Sc<sub>3</sub>Ge<sub>2</sub> in R-3, rhombohedral; BEEF-vdW; density of states within about 0.4 eV of the Fermi level: 0.760 states/eV per atom
Ta8Sn in I4/mmm, (100) surface, 9.8 Å film; r²SCAN; density of states within about 0.2 eV of the Fermi level: 1.004 states/eV per atom
CsSiP<sub>2</sub>O<sub>7</sub>F in P2<sub>1</sub>, monoclinic, germanium incorporated on the phosphorus sublattice (Ge<sub>P</sub>) (site 2 of 2), sublattice concentration 1/8; GGA-PBEsol; net spin moment of the cell: 0.996 μB; largest spin moment on one atom: 0.287 μB
AgCuGeSe<sub>3</sub> (010) surface in Cc, monoclinic, thickness t = 18.1 Å; GGA-PBEsol; surface energy: 0.37 J/m²
AgCuIn2Te4 in I-42m; PET-OMat-S (machine-learned potential); volume: 33.0 Å³ per atom
Co<sub>5</sub>Pt<sub>3</sub>Ni<sub>6</sub> in P3m1, trigonal, aluminum incorporated on the nickel sublattice (Al<sub>Ni</sub>) (site 5 of 6), 16.7% Al-doped; HSE06 (remark: doubtful: the cells may be in different spin or electronic states, so their differences needn't come from the stated change); density of states within about 0.4 eV of the Fermi level: 0.388 states/eV per atom; spin polarisation near the Fermi level: -34.89 %; net spin moment of the cell: 14.94 μB; largest spin moment on one atom: 2.244 μB
Hf<sub>2</sub>NiAs in P2<sub>1</sub>/m, monoclinic; HSE06; density of states within about 0.4 eV of the Fermi level: 0.428 states/eV per atom
ScMnRuSi<sub>2</sub> in I-4m2, tetragonal, neutral silicon vacancy (V<sub>Si</sub>), 25-atom supercell, elemental reference states; GGA-PBEsol; formation energy: 3.43 eV
D019 trititanium aluminide (10-11) surface, thickness t = 10.1 Å; GGA-PBEsol; surface energy: 2.28 J/m²
AgZnGa (11-20) surface in P3m1, trigonal, thickness t = 8.8 Å; PET-OMat-S (machine-learned potential); surface energy: 0.61 J/m²
NaAuSe<sub>2</sub> (010) surface in P2<sub>1</sub>/c, monoclinic, thickness t = 4.2 Å; HSE06; surface energy: 0.26 J/m²
CuAg3Cd2Si2S4Te4 in C2; r²SCAN; mean electron effective mass: 0.16 electron masses
Hf<sub>2</sub>TiVN<sub>4</sub> (11-20) surface in R-3m, rhombohedral, thickness t = 4.6 Å; r²SCAN; work function: 3.31 eV
La2CrNiO6 in R-3; GGA-PBEsol; formation energy: -2.59 eV per atom
Al2Si2P3Br3 in P31m; PET-OMAD-S+D3(BJ) (machine-learned potential); formation energy: -0.39 eV per atom
Al<sub>5</sub>As<sub>3</sub>Sb<sub>2</sub> in R3m, rhombohedral; HSE06; calculated widest gap near the Fermi level: 1.326 eV; calculated gap between filled and empty levels: 1.326 eV
Fr<sub>5</sub>Br<sub>2</sub>I<sub>3</sub> (110) surface in C2/m, monoclinic, thickness t = 10.1 Å; HSE06; calculated smallest direct gap: 4.237 eV
Sc<sub>4</sub>Ga<sub>3</sub>Ge in Pmm2, orthorhombic, neutral scandium vacancy (V<sub>Sc</sub>) (next to 6 Ga and 1 Ge), supercell of 32 atoms; HSE06; density of states within about 0.4 eV of the Fermi level: 0.536 states/eV per atom
Zr<sub>3</sub>C<sub>2</sub>N in P-3m1, trigonal; MACE-MPA-0 (machine-learned potential); shear modulus (Hill average): 182.6 GPa; Young's modulus (Hill average): 445.3 GPa; elastic constant C11: 508.4 GPa; elastic constant C12: 145.2 GPa; elastic constant C13: 145.8 GPa; elastic constant C33: 488.3 GPa
lithium cyanide (110) surface in Pnma, orthorhombic, thickness t = 10.1 Å; r²SCAN; surface energy: 0.25 J/m²
Au<sub>3</sub>Al<sub>2</sub> (100) surface in Pnma, orthorhombic, thickness t = 17.9 Å; LDA (remark: doubtful: it includes the strain energy of another functional's geometry); surface energy: 1.53 J/m²
Au<sub>2</sub>In<sub>2</sub>SnBi (11-20) surface in R3m, rhombohedral, thickness t = 4.6 Å; HSE06; density of states within about 0.2 eV of the Fermi level: 0.337 states/eV per atom
Mg<sub>5</sub>ZnO<sub>6</sub> in R32, rhombohedral, indium incorporated on the zinc sublattice (In<sub>Zn</sub>), sublattice concentration 1/4; AM05 (remark: doubtful: it includes the strain energy of another functional's geometry); substitution energy: 1.80 eV
SnPtS<sub>2</sub>Se<sub>2</sub> in Cm, monoclinic; rVV10; bulk modulus: 40 GPa